Calculated properties

## NaBiTe2 (sodium bismuth telluride) [R-3m]
DFT-r2SCAN results
electronic permittivity: 11.98

## Ca5VO6 (calcium vanadium oxide) [C2/m]
HSE06, on the structure from r²SCAN results
electronic permittivity: 3.67

## CaMgF4 (calcium magnesium fluoride) [C2/c]
DFT-r2SCAN results
electronic permittivity: 2.08
lowest optical vibration at Γ: 126 cm⁻¹
highest vibration at Γ, with the longitudinal shift: 584 cm⁻¹

## Rb2Ta4O11 [R-3c]
r²SCANh results
electronic permittivity: 4.73
lowest optical vibration at Γ: 66 cm⁻¹
highest vibration at Γ, with the longitudinal shift: 913 cm⁻¹